Computed values

[SG4] (100) HfPtZn surface (space group #63), film thickness 8.6 Å: WF = 4.39 eV